V₂HfC [Cmmm, #65] / DFT (PBEsol) / lowest optical phonon frequency at Γ (imaginary shown as negative) 156.0 1/cm